First-principles data

crystal, case, method, remark, result
"amorphous mixed oxide of indium, gallium and zinc in the atomic proportions 10:1:1", "O atom (bonded to 1 In, 1 Ga and 1 Zn; 3.72 Å from the defect) at interstitial H (charge -1; as a hydroxyl; nearest metals In at 2.4 Å, In at 2.7 Å, In at 2.8 Å, Ga at 2.9 Å and In at 3.4 Å)", LAK on r2SCAN geometries, "such values missed their lab check; a learned potential made the glass; the structure isn't a minimum in HSE06; it may ionize in a larger cell; metals trap two of the electrons, and in HSE06 such forms are almost never as stable as charge +1; includes a lasting rearrangement of the glass", nuclear quadrupole coupling constant C_Q of ¹⁷O 4.47 MHz
a-In-Ga-O (cation ratio In:Ga = 1:1), "O atom (bonded to 3 In and 1 Ga; to 4 In without the defect; 3.54 Å from the defect) at interstitial H (charge -1; as a hydroxyl; nearest metals Ga at 2.4 Å, Ga at 2.6 Å, Ga at 2.6 Å, In at 2.7 Å and In at 3.4 Å)", r2SCAN, "such values missed their lab check; a learned potential made the glass; metals trap two of the electrons, and in HSE06 such forms are almost never as stable as charge +1", nuclear quadrupole coupling constant C_Q of ¹⁷O 3.17 MHz; η (EFG) 0.24
a-In-Ga-O (cation ratio In:Ga = 1:5), "O atom (bonded to 3 Ga at 1.87 to 2.03 Å), defect-free quenched configuration #5", r2SCAN with semicore states, such values missed their lab check; a learned potential made the glass, nuclear quadrupole coupling constant C_Q of ¹⁷O 5.38 MHz
amorphous Ga-Zn oxide (Ga:Zn = 1:5), "O atom (bonded to 4 Zn; 2.88 Å from the defect) at an O vacancy holding two H (charge +2; as one H on metal and a hydroxyl; the missing O was bonded to 2 Ga and 1 Zn; nearest metals Ga at 1.7 Å, Zn at 2.0 Å, Ga at 2.9 Å, Zn at 3.0 Å and Ga at 3.3 Å)", HSE06 on r2SCAN geometries, such values missed their lab check; a learned potential made the glass, nuclear quadrupole coupling constant C_Q of ¹⁷O 2.59 MHz
a-In-Zn-O (cation ratio In:Zn = 1:1), "O atom (bonded to 1 In and 2 Zn; 3.07 Å from the defect) at an O vacancy holding one H (charge -1; as H on metal; the missing O was bonded to 1 In and 2 Zn; nearest metals Zn at 1.7 Å, In at 1.9 Å, Zn at 2.0 Å, Zn at 3.1 Å and Zn at 3.4 Å)", LAK on r2SCAN geometries, "such values missed their lab check; a learned potential made the glass; it may ionize in a larger cell; metals trap two of the electrons, and in HSE06 such forms are almost never as stable as charge +1", nuclear quadrupole coupling constant C_Q of ¹⁷O 4.61 MHz
amorphous Ga-Zn oxide (Ga:Zn = 1:2), "O atom (bonded to 2 Ga and 1 Zn; 2.78 Å from the defect) at an O vacancy (charge 0; the missing O was bonded to 1 Ga and 3 Zn; nearest metals Zn at 1.7 Å, Zn at 1.8 Å, Zn at 1.9 Å, Ga at 3.0 Å and Zn at 3.2 Å)", HSE06 on r2SCAN geometries, "such values missed their lab check; a learned potential made the glass; includes a lasting rearrangement of the glass; the sign means little, as η is near 1", nuclear quadrupole coupling constant C_Q of ¹⁷O 5.35 MHz
"amorphous mixed oxide of indium, gallium and zinc in the atomic proportions 2:1:3", "O atom (bonded to 1 In and 3 Zn at 1.95 to 2.20 Å), defect-free quenched configuration #4", r2SCAN with semicore states, such values missed their lab check; a learned potential made the glass, nuclear quadrupole coupling constant C_Q of ¹⁷O -3.37 MHz
a-In-Zn-O (cation ratio In:Zn = 1:5), "O atom (bonded to 2 In and 2 Zn; 3.29 Å from the defect) at an O vacancy holding one H (charge +1; as H on metal; the missing O was bonded to 2 In and 2 Zn; nearest metals Zn at 1.9 Å, In at 2.2 Å, In at 2.4 Å, Zn at 2.7 Å and Zn at 3.6 Å)", LAK on r2SCAN geometries, such values missed their lab check; a learned potential made the glass, nuclear quadrupole coupling constant C_Q of ¹⁷O 4.06 MHz
a-Ga-Zn-O (cation ratio Ga:Zn = 1:1), "O atom (bonded to 1 Ga and 3 Zn; 3.33 Å from the defect) at interstitial H (charge +1; as a hydroxyl; nearest metals Zn at 2.4 Å, Zn at 2.5 Å, Zn at 2.5 Å, Ga at 3.0 Å and Zn at 3.0 Å)", LAK on r2SCAN geometries, such values missed their lab check; a learned potential made the glass, nuclear quadrupole coupling constant C_Q of ¹⁷O 3.15 MHz
amorphous In-Ga oxide (In:Ga = 2:1), "O atom (bonded to 4 In; 2.72 Å from the defect) at an O vacancy holding one H (charge +1; as H on metal; the missing O was bonded to 4 In; nearest metals In at 2.2 Å, In at 2.2 Å, In at 2.5 Å, In at 2.6 Å and Ga at 3.6 Å)", r2SCAN, such values missed their lab check; a learned potential made the glass, nuclear quadrupole coupling constant C_Q of ¹⁷O -2.83 MHz; η (EFG) 0.89
"amorphous mixed oxide of indium, gallium and zinc in the atomic proportions 5:1:6", "O atom (bonded to 2 In and 2 Zn; 3.21 Å from the defect) at interstitial H (charge -1; as H on metal; nearest metals Zn at 1.7 Å, Zn at 1.9 Å, In at 2.3 Å, Zn at 2.5 Å and Zn at 3.1 Å)", r2SCAN, such values missed their lab check; a learned potential made the glass; usually not the lowest form at this charge; includes a lasting rearrangement of the glass, nuclear quadrupole coupling constant C_Q of ¹⁷O 1.32 MHz; η (EFG) 0.81
a-In-Ga-O (cation ratio In:Ga = 3:1), "O atom (bonded to 4 In; 3.64 Å from the defect) at an O vacancy holding one H (charge -1; as H on metal; the missing O was bonded to 3 In and 1 Ga; nearest metals In at 1.9 Å, In at 2.0 Å, Ga at 2.1 Å, In at 2.7 Å and Ga at 3.7 Å)", HSE06 on r2SCAN geometries, "such values missed their lab check; a learned potential made the glass; it may ionize in a larger cell; metals trap two of the electrons, and in HSE06 such forms are almost never as stable as charge +1", nuclear quadrupole coupling constant C_Q of ¹⁷O -2.60 MHz
"amorphous mixed oxide of indium, gallium and zinc in the atomic proportions 1:4:1", "O atom (bonded to 1 In and 2 Ga; 3.22 Å from the defect) at interstitial H (charge +1; as a hydroxyl; nearest metals Ga at 2.4 Å, Zn at 2.5 Å, In at 2.6 Å, In at 2.8 Å and Zn at 3.4 Å)", r2SCAN, such values missed their lab check; a learned potential made the glass, nuclear quadrupole coupling constant C_Q of ¹⁷O 6.49 MHz; η (EFG) 0.13
amorphous In-Ga-Zn oxide (In:Ga:Zn = 3:1:1), "O atom (bonded to 2 In and 1 Ga; 2.57 Å from the defect) at interstitial H (charge -1; as H on metal; nearest metals In at 1.9 Å, In at 2.0 Å, Zn at 2.7 Å, Ga at 2.9 Å and In at 3.4 Å)", HSE06 on r2SCAN geometries, "such values missed their lab check; a learned potential made the glass; usually not the lowest form at this charge; the sign means little, as η is near 1", nuclear quadrupole coupling constant C_Q of ¹⁷O -5.41 MHz
a-Ga-Zn-O (cation ratio Ga:Zn = 2:1), "O atom (bonded to 3 Ga; to 4 Ga without the defect; 3.52 Å from the defect) at an O vacancy (charge +2; the missing O was bonded to 2 Ga and 1 Zn; nearest metals Zn at 1.7 Å, Ga at 2.2 Å, Ga at 2.6 Å, Ga at 3.1 Å and Zn at 3.1 Å)", HSE06 on r2SCAN geometries, such values missed their lab check; a learned potential made the glass; includes a lasting rearrangement of the glass, nuclear quadrupole coupling constant C_Q of ¹⁷O 6.18 MHz
a-Ga-Zn-O (cation ratio Ga:Zn = 5:1), "O atom (bonded to 3 Ga at 1.80 to 2.25 Å), defect-free quenched configuration #6", LAK on r2SCAN geometries, such values missed their lab check; a learned potential made the glass, nuclear quadrupole coupling constant C_Q of ¹⁷O 4.58 MHz
amorphous Ga2O3 (a-Ga2O3), "O atom (bonded to 3 Ga at 1.84 to 2.10 Å) (the higher in coupling of 2 such), defect-free quenched configuration #7", LAK on r2SCAN geometries, such values missed their lab check; a learned potential made the glass, nuclear quadrupole coupling constant C_Q of ¹⁷O 5.55 MHz
amorphous In-Zn oxide (In:Zn = 5:1), "O atom (bonded to 3 In and 1 Zn; 3.67 Å from the defect) at interstitial H (charge -1; as a hydroxyl; nearest metals Zn at 2.2 Å, In at 2.4 Å, In at 2.5 Å, In at 2.7 Å and In at 3.1 Å)", r2SCAN, "such values missed their lab check; a learned potential made the glass; the structure isn't a minimum in HSE06; it may ionize in a larger cell; metals trap two of the electrons, and in HSE06 such forms are almost never as stable as charge +1; includes a lasting rearrangement of the glass", nuclear quadrupole coupling constant C_Q of ¹⁷O 1.34 MHz; η (EFG) 0.85
"amorphous mixed oxide of indium, gallium and zinc in the atomic proportions 1:3:2", "O atom (bonded to 2 Ga and 1 Zn; 3.19 Å from the defect) at an O vacancy (charge 0; the missing O was bonded to 1 In and 2 Ga; nearest metals Ga at 1.8 Å, In at 1.8 Å, Ga at 2.8 Å, Ga at 3.3 Å and Zn at 3.3 Å)", LAK on r2SCAN geometries, "such values missed their lab check; a learned potential made the glass; the sign means little, as η is near 1", nuclear quadrupole coupling constant C_Q of ¹⁷O -3.46 MHz
a-In-Zn-O (cation ratio In:Zn = 2:1), "O atom (bonded to 2 In and 2 Zn; 3.80 Å from the defect) at interstitial H (charge -1; as H on metal; nearest metals In at 1.8 Å, In at 1.9 Å, Zn at 2.9 Å, In at 3.0 Å and In at 3.2 Å)", HSE06 on r2SCAN geometries, such values missed their lab check; a learned potential made the glass; usually not the lowest form at this charge, nuclear quadrupole coupling constant C_Q of ¹⁷O -2.50 MHz
amorphous In2O3 (a-In2O3), "O atom (bonded to 3 In; 2.35 Å from the defect) at interstitial H (charge +1; as a hydroxyl; nearest metals In at 2.7 Å, In at 2.7 Å, In at 2.7 Å, In at 3.2 Å and In at 3.8 Å)", LAK on r2SCAN geometries, such values missed their lab check; a learned potential made the glass; the structure isn't a minimum in HSE06, nuclear quadrupole coupling constant C_Q of ¹⁷O 4.84 MHz
"amorphous mixed oxide of indium, gallium and zinc in the atomic proportions 3:2:1", "O atom (bonded to 2 In and 1 Zn; 3.61 Å from the defect) at an O vacancy (charge +2; the missing O was bonded to 1 In, 2 Ga and 1 Zn; nearest metals In at 2.3 Å, Ga at 2.3 Å, Ga at 2.4 Å, Zn at 2.9 Å and Ga at 3.0 Å)", HSE06 on r2SCAN geometries, such values missed their lab check; a learned potential made the glass, nuclear quadrupole coupling constant C_Q of ¹⁷O 3.84 MHz
"amorphous mixed oxide of indium, gallium and zinc in the atomic proportions 2:1:2", "O atom (bonded to 1 In, 1 Ga and 1 Zn; 3.28 Å from the defect) at an O vacancy (charge 0; the missing O was bonded to 2 In, 1 Ga and 1 Zn; nearest metals Zn at 1.5 Å, Ga at 1.6 Å, In at 2.7 Å, In at 2.7 Å and Zn at 3.2 Å)", LAK on r2SCAN geometries, "such values missed their lab check; a learned potential made the glass; the sign means little, as η is near 1", nuclear quadrupole coupling constant C_Q of ¹⁷O -4.03 MHz
amorphous In-Ga-Zn oxide (In:Ga:Zn = 1:2:1), "O atom (bonded to 1 Ga and 2 Zn at 1.84 to 1.96 Å), defect-free, quenched sample 8", LAK on r2SCAN geometries, such values missed their lab check; a learned potential made the glass, nuclear quadrupole coupling constant C_Q of ¹⁷O 4.42 MHz
"amorphous mixed oxide of indium, gallium and zinc in the atomic proportions 5:1:3", "O atom (bonded to 1 In and 2 Ga; 3.03 Å from the defect) at interstitial H (charge -1; as a hydroxyl; nearest metals In at 2.5 Å, In at 2.6 Å, In at 2.6 Å, Ga at 2.7 Å and Zn at 3.0 Å)", HSE06 on r2SCAN geometries, "such values missed their lab check; a learned potential made the glass; it may ionize in a larger cell; metals trap two of the electrons, and in HSE06 such forms are almost never as stable as charge +1", nuclear quadrupole coupling constant C_Q of ¹⁷O 5.21 MHz
non-crystalline InGaZnO4 formed by cooling at 3 kelvin per picosecond, "O atom (bonded to 1 Ga and 2 Zn; 2.78 Å from the defect) at an O vacancy (charge +2; the missing O was bonded to 1 Ga and 2 Zn; nearest metals Zn at 2.2 Å, Ga at 2.7 Å, Zn at 2.8 Å, Zn at 3.0 Å and Ga at 3.5 Å)", r2SCAN, such values missed their lab check; a learned potential made the glass; includes a lasting rearrangement of the glass, nuclear quadrupole coupling constant C_Q of ¹⁷O 4.43 MHz; η (EFG) 0.69
"amorphous mixed oxide of indium, gallium and zinc in the atomic proportions 4:1:1", "O atom (bonded to 2 In and 1 Zn at 1.85 to 2.23 Å), defect-free quenched configuration #7", LAK on r2SCAN geometries, such values missed their lab check; a learned potential made the glass, nuclear quadrupole coupling constant C_Q of ¹⁷O 3.87 MHz
amorphous In-Ga-Zn oxide (In:Ga:Zn = 1:3:6), "O atom (bonded to 1 In, 1 Ga and 2 Zn at 1.92 to 2.17 Å), defect-free, quenched sample 8", r2SCAN with semicore states, such values missed their lab check; a learned potential made the glass, nuclear quadrupole coupling constant C_Q of ¹⁷O -2.00 MHz
"amorphous mixed oxide of indium, gallium and zinc in the atomic proportions 1:1:4", "O atom (bonded to 1 In, 1 Ga and 2 Zn at 1.87 to 2.14 Å) (the higher in coupling of 2 such), defect-free quenched configuration #5", LAK on r2SCAN geometries, such values missed their lab check; a learned potential made the glass, nuclear quadrupole coupling constant C_Q of ¹⁷O 2.88 MHz
"amorphous mixed oxide of indium, gallium and zinc in the atomic proportions 2:3:1", "O atom (bonded to 1 In and 3 Ga; 2.92 Å from the defect) at an O vacancy (charge 0; the missing O was bonded to 1 In, 1 Ga and 2 Zn; nearest metals Ga at 1.3 Å, Zn at 1.8 Å, Zn at 1.9 Å, In at 2.4 Å and In at 3.3 Å)", HSE06 on r2SCAN geometries, such values missed their lab check; a learned potential made the glass, nuclear quadrupole coupling constant C_Q of ¹⁷O -2.56 MHz
a-In-Ga-O (cation ratio In:Ga = 1:2), "O atom (bonded to 1 In and 2 Ga; 2.97 Å from the defect) at an O vacancy holding two H (charge 0; as two H on metals; the missing O was bonded to 3 Ga; nearest metals Ga at 1.9 Å, Ga at 2.3 Å, Ga at 2.7 Å, Ga at 3.0 Å and Ga at 3.3 Å)", LAK on r2SCAN geometries, such values missed their lab check; a learned potential made the glass; includes a lasting rearrangement of the glass, nuclear quadrupole coupling constant C_Q of ¹⁷O 3.83 MHz
amorphous In-Zn oxide (In:Zn = 1:2), "O atom (bonded to 2 In and 1 Zn; 3.58 Å from the defect) at interstitial H (charge -1; as H on metal; nearest metals Zn at 1.7 Å, Zn at 2.0 Å, In at 2.0 Å, In at 2.8 Å and Zn at 3.3 Å)", LAK on r2SCAN geometries, such values missed their lab check; a learned potential made the glass; it may ionize in a larger cell; usually not the lowest form at this charge, nuclear quadrupole coupling constant C_Q of ¹⁷O 4.14 MHz